{"compound": "In6 S1 Se5", "system": "two-dimensional (2D) nanosheet, uniaxial Δa/a0 = +2%, with a the shortest lattice vector", "method": "CHGNet 0.3.0 (machine-learned potential)", "strain energy per atom [meV atom⁻¹]": 0.706, "uniaxial stress (tension positive) [N/m]": 0.280}
{"compound": "ordered Mg0.5Cd0.25Zn0.25O", "space_group": "Pm, monoclinic", "system": "(001)-plane biaxial strain: +1.6%", "method": "MACE-MPA-0 (machine-learned potential)", "strain energy per atom [meV atom⁻¹]": 2.987, "average in-plane stress (tensile positive) [GPa]": 2.242}
{"compound": "hexagonal-diamond germanium", "space_group": "P6_3/mmc, hexagonal", "system": "(0001)-plane biaxial strain: +1.2%", "method": "PBEsol", "strain energy per atom [meV atom⁻¹]": 3.239, "average in-plane stress (tensile positive) [GPa]": 1.837}
{"compound": "Zn5S3Se2", "space_group": "R3m", "system": "+1.5% shear strain between [11-20] and [1-100]", "method": "SevenNet-l3i5 (machine-learned potential)", "strain energy per atom [meV atom⁻¹]": 0.382, "σ_shear [GPa]": 0.378}
{"compound": "ordered AlP0.5As0.5", "space_group": "Pmn2_1, orthorhombic", "system": "(001)-plane biaxial strain: +1.6%", "method": "PBEsol", "strain energy per atom [meV atom⁻¹]": 5.769, "average in-plane stress (tensile positive) [GPa]": 2.662}
{"compound": "Ga2 In1 Lu1 O6", "space_group": "R3, rhombohedral", "system": "+1.6% (0001) biaxial strain, out-of-plane dimension fixed", "method": "PBEsol", "strain energy per atom [meV atom⁻¹]": 7.782, "average in-plane stress (tensile positive) [GPa]": 7.074}
{"compound": "ordered W0.5Mo0.5RuCo2", "space_group": "Amm2, orthorhombic", "system": "(001)-plane biaxial strain: +3%", "method": "PET-OMat-S (machine-learned potential)", "strain energy per atom [meV atom⁻¹]": 32.96, "average in-plane stress (tensile positive) [GPa]": 13.27}
{"compound": "N7 Ti4 Zr3", "space_group": "C2/m, monoclinic", "system": "+0.8% [001] uniaxial strain", "method": "PET-OMAD-S (machine-learned potential)", "strain energy per atom [meV atom⁻¹]": 0.757, "axial stress under uniaxial loading (tensile positive) [GPa]": 2.901}